First-principles data

When CsSnSe₃ [P1̄] is calculated with DFT-PBEsol (remark: without LO-TO splitting), the maximum zone-center phonon frequency (no LO-TO splitting) is 241 cm-1.